According to r2SCAN+rVV10, a metal-ferroelectric-metal stack of (001)-oriented P4mm BaTiO3 and Ag(001) electrodes at zero bias (17 cation planes thick, ending in BaO, fcc Ag strained to fit the film, abrupt single-domain model, planes counted from the interface that the polarization points away from) (remark: not checked against measurements) has a local density of states at the Fermi energy in cation plane 7 of 1.4e-07 per eV per cation, a local density of states at the Fermi energy in cation plane 8 of 2.6e-06 per eV per cation, a local density of states at the Fermi energy in cation plane 9 of 1.3e-08 per eV per cation, a local density of states at the Fermi energy in cation plane 10 of 2.3e-06 per eV per cation, a local density of states at the Fermi energy in cation plane 11 of 3.8e-08 per eV per cation and a local density of states at the Fermi energy in cation plane 12 of 2.8e-05 per eV per cation.
According to PBE0-D3(BJ), the gas-phase reaction Al(CH2CHCH2)(N(CH3)2)2 → Al(CH2CHCH)(N(CH3)2) + HN(CH3)2 (remark: not checked against measurements) has a 298 K enthalpy of reaction of 163.9 kJ mol⁻¹ and a ΔrS at 298 K, 1 bar of 154 J/(mol K).
According to transition-state theory on optB88-vdW//r2SCAN+rVV10, MoO2Cl2 adsorbed on a full inhibitor layer of methanesulfonic acid (bound by MeSO3H + OH* → CH3SO3* + H2O; 3.4 per nm²) on amorphous SiO2 surface bearing 4.1 OH groups per nm² (1.45 nm² of surface per supercell) (remark: not checked against measurements; one patch of a glass that a learned potential made; the slab has a lower form; with estimated vibrations) has a molecular desorption activation energy from the local Arrhenius slope at 400 °C of 0.56 eV, a log10 of the rate constant for non-dissociative desorption in s⁻¹ at 250 °C of 11.0, a log10 of the rate constant for non-dissociative desorption in s⁻¹ at 400 °C of 12.3 and a log10 of the rate constant for non-dissociative desorption in s⁻¹ at 550 °C of 13.0.
At the transition-state theory on optB88-vdW//r2SCAN+rVV10 (no better than guessing on published processes) level, the initial uptake of bis(ethylcyclopentadienyl)ruthenium after the inhibitor 1,3-dimethylimidazol-2-ylidene (100 Pa; a full layer wherever it stays) on clean Ru(0001) vs. amorphous SiO2 with 4.1 OH/nm² (at 10 Pa precursor) (remark: r2SCAN+rVV10 missed its lab check on sticking probabilities; first steps on ideal surfaces, not a film's selectivity; one patch of a glass that a learned potential made; the limits are for a further step that takes 1 s or no time; the slab has a lower form; this approach missed its lab check on selectivity; uptake on Ru(0001) is rough; uptake on SiO2 is rough) shows a lower estimate of log10 of the relative uptake rate, Ru(0001) vs. SiO2, at T = 150 °C of -30.2 and an upper bound for the uptake rate on Ru(0001) relative to that on SiO2, as log10, at 150 °C of -12.6.
At the rev-vdW-DF2 level, the RhAl(110) slab with one Ga atom substituted at the Al site 4.3 Å below its Al/Rh-terminated surface (remark: this method missed its lab check on pure metals) shows a reaction energy of Ga-for-Al substitution by GaH3 gas, with 3/2 H2(g) and solid Al as by-products of -0.65 eV.
According to r2SCAN on HSE06 geometries, a zinc divacancy (VZn–VZn) in InGaZnO4 [P2/m, No. 10] (Ga and Zn ordered in rows, charge -1, spin 1/2, about C1 symmetry, nucleus: In with 6 O at 2.08 to 2.27 Å, 4.67 Å from the atom with the most spin) has a NQCC of ¹¹⁵In of 230 MHz and a ∫(ρ↑ − ρ↓) dV over the atom's Voronoi cell of 0.001 electrons.
According to harmonic transition-state theory on optB88-vdW//rev-vdW-DF2, the reaction HCOOH* → HCOO* + H* on Mo(110) precovered with 1.7 PhEt per nm² (1.75 nm² cell, PhEt: ethylbenzene) (remark: the same calculation in rev-vdW-DF2 missed its lab check on clean surfaces' barriers; the search may have missed a lower arrangement of the layer; any barrier to entering the layer is left out) has a log10 γ (reaction probability per gas-phase collision with the surface, no blocking by the layer, 300 °C) of 0.0.
According to harmonic transition-state theory on optB88-vdW//rev-vdW-DF2, the elementary step Al(CH3)2Cl* + TiF4* → Al(CH3)2ClF* + TiF3* on the Al-terminated (110) surface of γ-TiAl (remark: the same calculation in rev-vdW-DF2 missed its lab check on barriers; a much lower path may exist) has a log10 of the forward rate constant in s⁻¹ at 200 °C, per site at unit coverages of -2.4, a log10 of the forward rate constant in s⁻¹ at 300 °C, per site at unit coverages of 0.6, a log10 of the forward rate constant in s⁻¹ at 400 °C, per site at unit coverages of 2.6 and a log10 of the backward rate constant in site⁻¹ s⁻¹ at 300 °C and unit coverages of 2.2.